Computed values

compound; theory; result
a Σ19(331) grain boundary in Cu; PET-MAD (a learned potential, grain ang: 24, relaxed ang: 16); "grain boundary energy (GBE) 0.907 J m-2; excess volume per unit grain boundary area 0.223 angstrom"
Mo Σ13(134) CSL boundary; r²SCAN; "grain boundary energy (GBE) 1.953 J m-2; excess volume per unit grain boundary area 0.276 angstrom; specific grain boundary resistance 0.755 fΩ m²"
a (31-40) grain boundary in Ru; r2SCAN (on a learned potential's structure, mesh ang: 32); grain boundary energy (GBE) 1.98 J m-2